DFT results

Compound, Space group, Theory, V/N [Å³/atom]
orthorhombic Ni3Mo4Si5, "Amm2, no. 38", DFT (r2SCAN), 12
rhombohedral Be7B2C3, "R3m, no. 160", DFT (r2SCAN), 7